First-principles data

When TaRuFeIn (space group F-43m) is calculated with PBEsol, the formation energy is -0.17 eV/atom. When MgGe2 (space group R-3m) is calculated with r2SCAN-L, the formation energy is -0.03 eV/atom.